We ran transition-state theory on RPBE with r2SCAN+rVV10's prefactor on an individual Ti adatom at the Ir(111) B-step with triangular microfacets (remark: the same calculation in r2SCAN+rVV10 missed its lab check on barriers) and found that its single-path rate of terrace migration by hopping at 25 °C is 3.1e+06 s⁻¹, its single-path rate of terrace migration by hopping at 100 °C is 5.1e+07 s⁻¹, its single-path rate of terrace migration by hopping at 250 °C is 1.2e+09 s⁻¹ and its single-path rate of terrace migration by hopping at 400 °C is 7.3e+09 s⁻¹.